Task: estimate the optB88-vdW//rev-vdW-DF2 result for adsorbed MoO(OH)Br₂ + adsorbed H → adsorbed MoOBr₂ + adsorbed H₂O on Si-terminated tetragonal MoSi₂(112) (remark: this method puts whole depositions too far uphill; the surface itself rearranges).
Answer: reaction energy (each species adsorbed separately) 0.86 eV

Q: What does ωB97M-V/C-PCM//B3LYP-D4 give for In-As bond breaking by HBr(aq) in InAs modeled as an In(OH)₂(H₂O)-AsH₂ cluster (via initial addition of the incoming ligand to the metal, 1 M etchant as a preformed complex, 3 added explicit waters) (remark: this method missed its lab check; includes the metal's uptake of water; the metal may hold too few waters)?
A: The Gibbs energy of the reactant complex relative to the separated reactants (25 °C) is -68.2 kJ/mol, the Gibbs energy of the first transition state relative to the separated reactants (In-Br forms, 25 °C) is -53.7 kJ/mol, the Gibbs energy of the first intermediate relative to the separated reactants (with the bond whole and a new group other than water on the metal, 25 °C) is -91.2 kJ/mol, the Gibbs energy of the second transition state relative to the separated reactants (3 H transfers, 25 °C) is 26.6 kJ/mol, the Gibbs energy of the second intermediate relative to the separated reactants (with the bond whole and a new group other than water on the metal, 25 °C) is -17.2 kJ/mol and the Gibbs energy of the third transition state relative to the separated reactants (In-As breaks, 25 °C) is -14.2 kJ/mol.

Q: What does HSE06 give for Nb on Ga's site in alpha-Ga2O3 (R-3c)?
A: The zero phonon line (hole capture at charge +1) is 3.76 eV, the relaxation energy (hole capture at charge +1) is 1.12 eV, the mean phonon energy (hole capture at charge +1) is 78 meV, the lower bound on the Huang Rhys factor (hole capture at charge +1) is 14.5, the classical barrier to nonradiative capture (hole capture at charge +1) is 1.55 eV and the emission peak if radiative (hole capture at charge +1) is 2.64 eV.

Q: What does r²SCAN+rVV10 on r²SCAN geometries give for (111) cleavage through a layer of interstitial H in Al (Fm-3m, cubic) (H areal density 29.04 nm⁻², i.e. 2 per 2D primitive cell, uncharged cell, interlayer spacing 2.30 Å at the cut) (remark: the guests by themselves already part the crystal)?
A: The change in the relaxed work of separation per H atom (its segregation energy from the crystal to the new surface, negative if it embrittles) is -0.51 eV and the relative change in the relaxed work of separation (from the pure crystal's) is -106.7 %.

Task: estimate the r²SCAN result for an O atom (bonded to 4 In; 3.26 Å from the defect) at an O vacancy holding one H (charge +1; as H on metal; the missing O was bonded to 3 In; nearest metals In at 2.0 Å, In at 2.1 Å, In at 2.2 Å, In at 3.7 Å and In at 3.7 Å) in amorphous In-Ga mixed oxide with a molar In-to-Ga ratio of 3:1 (remark: such values missed their lab check; a learned potential made the glass).
Answer: quadrupole coupling C_Q of ¹⁷O 2.00 MHz and field-gradient asymmetry η 0.72

Task: estimate the r²SCAN + Boltzmann transport with a constant mean free path result for HfWSi (Pnma) (r2SCAN structure, axes b < a < c) (remark: not checked against measurements).
Answer: transverse orbital magnetoresistance Δρ/ρ (averaged over three axes, with field times mean free path at 100 T nm) 3.2 %, transverse orbital magnetoresistance Δρ/ρ (averaged over three axes, with field times mean free path at 1000 T nm) 80 %, longitudinal orbital magnetoresistance Δρ/ρ (averaged over three axes, with field times mean free path at 100 T nm) 1.4 % and longitudinal orbital magnetoresistance Δρ/ρ (averaged over three axes, with field times mean free path at 1000 T nm) 28 %

Task: estimate the HSE06 on r²SCAN geometries result for a primary knock-on oxygen atom in Al₂O₃ (corundum structure, PKA coordinated by 4 Al, 190-atom supercell at 0 K, recoil direction [0.96 -1 0.04 0.74], 29° from the direction to a bonded neighbor, impact parameter 0.8 Å with the O atom 2.6 Å ahead, single trajectory, PKA energy 46.9 eV) (remark: not checked against measurements).
Answer: energy stored in the relaxed damage 11.09 eV

Task: estimate the RPBE result for interstitial F at the coincidence interface of tetragonal MoSi2(110) with Si-terminated 3C-SiC(111) (one solute atom per 0.71 nm², matched at 4:9 surface cells, rotated by 0.1°, SiC strained by -2% and -2.3%) (remark: not checked against measurements; an idealized interface, with no sites tried inside the SiC).
Answer: segregation energy from an interstitial site in bulk MoSi2 (negative if bound) (most stable site) -4.45 eV

Q: What does r²SCAN+rVV10//rev-vdW-DF2 give for AlCpI adsorbed on Al/Sc-terminated Al3Sc(111) (remark: the same calculation in rev-vdW-DF2 missed its lab check)?
A: The formation energy (against Al(s), CH4(g), HI(g) and H2(g)) is 3.92 eV.

Q: What does B3LYP-D4/C-PCM with no outer waters give for [In(C₂O₄)(OH)(H₂O)₃](aq) (octahedral, singlet, ligand bound by 2 carboxyl O; ligand, in any protonation state: oxalate)?
A: The O-H bond length of the most positive H is 0.973 Å, the zero-point energy is 292.2 kJ/mol and the coordination number of In is 6.

Q: What does ωB97X-D3(BJ) give for gaseous ZnMe(CF3)⁺ (doublet, cation of: methyl(trifluoromethyl)zinc)?
A: The Hirshfeld charge on the Zn atom is 0.64 e, the Hirshfeld charge on the methyl ligand is 0.09 e, the Hirshfeld charge on the trifluoromethyl ligand is 0.26 e, the Hirshfeld spin population on the Zn atom is 0.05, the Hirshfeld spin population on the methyl ligand is 0.26 and the Hirshfeld spin population on the trifluoromethyl ligand is 0.69.

Q: What does PBE0-D3(BJ)//ωB97X-D3(BJ) give for Rh⁻ formation via the gas-phase ion-pair process Rh(CO) + e → Rh⁻ + CO⁺ + e (remark: not checked against measurements; an atom's spin-orbit lowering may be too small)?
A: The thermochemical threshold energy at 0 K is 15.26 eV.

Q: What does rev-vdW-DF2//r²SCAN+rVV10 give for HfCl4 adsorbed on (0001)-oriented Ru with a (2×2) superstructure of hcp-bound O (one O per four surface Ru atoms) (1.01 nm² of surface per supercell) (remark: not checked against measurements)?
A: The molecular adsorption energy (negative if bound) is -2.29 eV.

Q: What does a collision-limit estimate on CCSD(T)//PBE0-D3(BJ) give for the gas-phase reaction Y(NCO)3 → Y(NCO)2 + NCO (remark: not checked against measurements)?
A: The log10 of an upper bound on the high-pressure rate constant in s⁻¹ (200 °C) is -38.0, the log10 of an upper bound on the high-pressure rate constant in s⁻¹ (300 °C) is -28.0 and the log10 of an upper bound on the high-pressure rate constant in s⁻¹ (400 °C) is -21.1.

Q: What does LAK on r²SCAN geometries give for a Zn atom (bonded to 4 O at 1.94 to 2.03 Å) (the lower in coupling of 2 such) in amorphous In-Zn mixed oxide with a molar In-to-Zn ratio of 1:2 (pristine, quenched model 2) (remark: such values missed their lab check; a learned potential made the glass)?
A: The quadrupole coupling C_Q of ⁶⁷Zn is -13.0 MHz.

Q: What does r²SCAN with HSE06 band edges give for Pd on Hf's site in HfO2 (Pca21) (remark: less sure for a partly filled d or f shell; the host's gap may be too narrow)?
A: The transition level above valence band (+1/0) is 0.81 eV, the transition level below conduction band (+1/0) is 5.27 eV, the transition level above valence band (0/-1) is 2.10 eV, the transition level below conduction band (0/-1) is 3.98 eV, the transition level above valence band (-1/-2) is 2.90 eV and the transition level below conduction band (-1/-2) is 3.19 eV.

Q: What does r²SCAN give for an O atom (bonded to 2 In and 2 Zn; 2.47 Å from the defect) at interstitial H (charge -1; as a hydroxyl; nearest metals In at 2.6 Å, Zn at 2.6 Å, In at 2.6 Å, Zn at 2.7 Å and In at 2.9 Å) in amorphous In-Zn mixed oxide with a molar In-to-Zn ratio of 1:1 (remark: not checked against measurements; a learned potential made the glass; it may ionize in a larger cell; metals trap two of the electrons, and in HSE06 such forms are almost never as stable as charge +1; without the cell's charged background, about 0.2 eV higher per unit of positive charge; with the core hole its sign may differ)?
A: The initial-state O 1s binding-energy shift (relative to its element's mean in the defect-free film) is 0.29 eV and the initial-state O 1s binding-energy shift (relative to the same atom without the defect) is 0.40 eV.

Q: What does LAK on r²SCAN geometries give for a Zn atom (neighbours O at 1.97, 2.02, 2.04 and 2.09 Å; H at 1.74 Å; nearest metal In at 2.99 Å; 1.74 Å from the defect) at interstitial H (charge 0; as H on metal; nearest metals Zn at 1.7 Å, Zn at 2.3 Å, Zn at 2.9 Å, Ga at 3.1 Å and In at 3.4 Å) in low-density amorphous structure of InGaZnO₄ at 5.24 grams per cubic centimetre (remark: a learned potential made the glass; the isotropic part lacks core polarization; this form is never the stable one in HSE06)?
A: The isotropic ⁶⁷Zn hyperfine coupling is -8.4 MHz, the principal ⁶⁷Zn hyperfine value (smallest in size) is -13.4 MHz, the principal ⁶⁷Zn hyperfine value (middle in size) is 14.0 MHz and the principal ⁶⁷Zn hyperfine value (largest in size) is -25.7 MHz.

Q: What does binary-encounter-Bethe (BEB) theory on Hartree-Fock orbitals with an ωB97M-V threshold give for gaseous LaCl2(NEtMe) (name: dichloro(ethylmethylamido)lanthanum) (remark: not checked against measurements; Hartree-Fock's electronic state may differ from DFT's)?
A: The total electron-impact ionization cross section at 70 eV is 21.6 Å², the total electron-impact ionization cross section at 100 eV is 20.8 Å², the total electron-impact ionization cross section at 200 eV is 16.3 Å², the total electron-impact ionization cross section at 500 eV is 9.46 Å² and the total electron-impact ionization cross section at 1000 eV is 5.70 Å².

Q: What does r²SCAN+rVV10 give for the reaction P=O + HF → P(F)-OH of one molecule with one P=O bond in P2O5-SiO2 glass with an atomic ratio Si:P of 8:1 (model composition Si₃₂P₄O₇₄) (at one 1.45 Å bond picked as typical, with the attacked P bonded to O at 1.45, O at 1.57, O at 1.57 and O at 1.58 Å, and the double bond's O to 1 P, in the product) (remark: the glass is a bond-switching model)?
A: The distance from the attacked P to the double bond's O is 1.59 Å, the distance from the attacked P to the molecule's F is 1.68 Å, the distance from the molecule's F to the transferred H is 2.00 Å and the distance from the double bond's O to the transferred H is 0.97 Å.

Task: estimate the RPBE//rev-vdW-DF2 result for the dissociation of adsorbed CH₃CHCH₂ into adsorbed CH₂CHCH₂ and H on Mo(321).
Answer: activation barrier from the adsorbed reactant 0.35 eV and energy of the transition state relative to the gas-phase reactant -0.51 eV

Q: What does ωB97M-V//ωB97X-D3(BJ) give for the gas-phase dissociative ionization e⁻ + Mo(CO)2(PMe3) → Mo(CO)(PMe3) + CO⁺ + 2 e⁻ (remark: not checked against measurements)?
A: The thermochemical threshold energy at 0 K is 16.59 eV.

Q: What does ωB97M-V//r²SCAN+rVV10 give for EtI adsorbed on β-Si3N4(0001) with 6.0 F and 6.0 NH per nm² (undissociated, 0.67 molecules/nm²) (remark: not checked against measurements)?
A: The adsorption energy (negative if bound) is -0.48 eV.

Task: estimate the r²SCAN + Landauer transport result for the Σ7 (21-30) twin boundary in WC-type WC (remark: this method missed its lab check on pure metals' clean boundaries).
Answer: specific resistance 13.8 fΩ m², mean electron reflection probability 78.8 % and Landauer conductance per area 0.05724 ×10¹⁵ S/m²

Task: estimate the r²SCAN+rVV10 result for Y,Ta:HfO₂, orthorhombic Pbcn, 6.25% Y + 6.25% Ta on cation sites (σ = 0, single SQS configuration, Hf₂₈Y₂Ta₂O₆₄) (remark: not checked against measurements).
Answer: shortest edge of the pseudocubic cell 4.917 Å, middle edge of the pseudocubic cell 5.210 Å and longest edge of the pseudocubic cell 5.717 Å

Q: What does HSE06-D3(BJ)//r²SCAN+rVV10 give for the reaction O-H* + MoO2Cl2 → O-MoO2Cl* + HCl at a full inhibitor layer of acetic acid (bound by AcOH + OH* → C2H3O2* + H2O; 3.4 per nm²), less one molecule per cell, on amorphous SiO₂ surface with an OH density of 4.1 nm⁻² (1.45 nm² of surface per supercell) (remark: not checked against measurements; one patch of a glass that a learned potential made; the slab has a lower form)?
A: The reaction energy (from the separated reactants to the adsorbed products) is -0.38 eV.

Task: estimate the r²SCAN+rVV10 result for an Au dopant on a Sn site in alpha-OSn.
Answer: unpaired electrons (charge -1) 0.0, unpaired electrons (charge -2) 1 and local moment on the Au atom (charge -2, in its PAW sphere) 0.08 μB

Task: estimate the scalar-relativistic r²SCAN result for a free pair of neutral hydrogen and scandium atoms (lowest-energy state found, classical scattering from the repulsive branch, as a function of c.m. collision energy) (remark: not checked against measurements).
Answer: momentum-transfer cross section (at 100 eV) 0.811 Å², momentum-transfer cross section (at 300 eV) 0.354 Å², momentum-transfer cross section (at 1000 eV) 0.106 Å² and momentum-transfer cross section (at 3000 eV) 0.0281 Å²

Q: What does scalar-relativistic LDA give for a free pair of neutral yttrium and iridium atoms (lowest-energy state found, classical scattering from the repulsive branch, as a function of c.m. collision energy) (remark: not checked against measurements)?
A: The momentum-transfer cross section (at 100 eV) is 4.75 Å², the momentum-transfer cross section (at 300 eV) is 3.24 Å², the momentum-transfer cross section (at 1000 eV) is 1.92 Å² and the momentum-transfer cross section (at 3000 eV) is 1.07 Å².

Task: estimate the HSE06 on r²SCAN geometries result for La_i in amorphous AlN (charge q = +2, EF − E_VBM = Eg/2, mean of the per-cell minimum-energy sites) (remark: not checked against measurements; a learned potential made the glass; charge or spin leaves the guest in some cells; the glass settled further in some cells).
Answer: solution energy (against a free La atom) -4.22 eV

Task: estimate the ωB97M-V//ωB97X-D3(BJ) result for the gas-phase dissociation EtOH⁺ → CH3CHOH⁺ + H (parent molecule: ethanol) (remark: not checked against measurements).
Answer: dissociation energy at 0 K 0.42 eV

Q: What does HSE06 on r²SCAN geometries give for an In atom (with a share of the trapped electrons; neighbours O at 2.12, 2.14, 2.19, 2.36 and 2.64 Å; nearest metal In at 2.84 Å; 1.74 Å from the defect) at an O vacancy (charge 0; the missing O was bonded to 2 In and 1 Ga; nearest metals In at 1.7 Å, In at 1.7 Å, Ga at 2.6 Å, Ga at 3.1 Å and Ga at 3.3 Å) in amorphous In-Ga oxide (In:Ga = 2:1) (remark: such values missed their lab check, which had only other elements; a learned potential made the glass; it may ionize in a larger cell)?
A: The quadrupole coupling C_Q of ¹¹⁵In is 239 MHz and the field-gradient asymmetry η is 0.68.